We ran r²SCAN on RbK3As2O5 (#8) and found that its mean Bader charge (Rb) is 0.84 e, its mean Bader charge (K) is 0.85 e, its mean Bader charge (As) is 1.61 e and its mean Bader charge (O) is -1.32 e.
When Ni5SnSe2 (#139) is calculated with r2SCAN+rVV10, the nearest neighbours (Ni–Se) is 2.32 Å and the nearest neighbours (Ni–Sn) is 2.59 Å.